First-principles data

Within PBEsol, a 5-atom W cluster on bare rutile TiO2(110) (lowest form found, unreacted with the surface) (remark: the same calculation in r2SCAN+rVV10 missed its lab check; rests on an intact structure that is metastable against reacting with the surface; depends on the slab's thickness) is found to have a per-atom dissociation energy of the supported cluster into isolated adatoms of 2.16 eV, a reaction energy for cluster(N) → cluster(N−1) + isolated adatom, all adsorbed of 3.63 eV and an energy to split into supported clusters of 3 and 2 atoms of 4.83 eV.

A vacancy–S defect pair (V_Ge–S_Ge) in Ge (ground-state structure at each charge state q) was studied in HSE06, where its lowest eigenvalue of the elastic dipole tensor in charge state +1, with the Fermi level at the VBM (positive for lattice expansion) equals -17.8 eV, its middle of the three eigenvalues of the elastic dipole P, charge state q = +1, Fermi level pinned at the VBM, P > 0 for expansion equals -6.5 eV and its maximum eigenvalue of the elastic dipole tensor P_ij for q = +1 and E_F = E_VBM (positive = expansive) equals 4.3 eV.